Calculated properties

Formula, System, Method, Remark, Result
α-cristobalite SiO2(101) with 4.9 single silanols per nm², "reaction O-Ge(OMe)3* + H2O → O-Ge(OH)(OMe)2* + MeOH (co-reactant's ligand exchange; following O-H* + Ge(OMe)4 → O-Ge(OMe)3* + MeOH; the grafted Ge is bonded to one O of the surface), 1.63 nm² cell", HSE06-D3(BJ)//r2SCAN+rVV10 with a CCSD(T) cluster correction, not checked against measurements, "adsorption energy prior to reaction (negative values indicate binding) -0.75 eV; reaction energy with reactants and products at infinite separation 0.19 eV; energy of the adsorbed products relative to the separated reactants, prior to desorption -0.57 eV; ΔE_des (gaseous product) 0.75 eV"
clean InN(10-10), "reaction GeH4(g) → GeH3* + H* (dissociative adsorption; GeH3 goes to the In atom and H to the N atom) at two bonded surface atoms (bare In and bare N), 1.61 nm² cell", RPBE//r2SCAN+rVV10, not checked against measurements, "adsorption energy prior to reaction, negative for binding 0.11 eV; reaction energy ΔE, separated reactants → product -2.00 eV"
H-covered Ge(001)-2×1, "reaction AsH3(g) + H* → AsH2* + H2(g) (exchange with a surface group; the two bonds swap partners) at a surface Sn atom next to Ge, cell cross-section 2.56 nm² parallel to the surface", rev-vdW-DF2//r2SCAN+rVV10, not checked against measurements, "adsorption energy prior to reaction, negative for binding -0.18 eV; energy of the separated products relative to the separated reactants -0.71 eV; ΔE_rxn from the separated reactants to the adsorbed products, prior to desorption -0.73 eV; energy required to desorb the gaseous product 0.03 eV"
hydroxylated β-Ga2O3 (010) with 5.8 on-top OH/nm² and 5.8 bridging OH/nm², "reaction O-H* + SiH3(NiPr2) → O-SiH3* + HNiPr2 (first ligand exchange), calculated in a cell of 1.37 square nanometers", RPBE//r2SCAN+rVV10, not checked against measurements, "adsorption energy prior to reaction (negative values indicate binding) 0.40 eV; reaction energy ΔE at the best site sampled, with reactants and products at infinite separation -0.65 eV"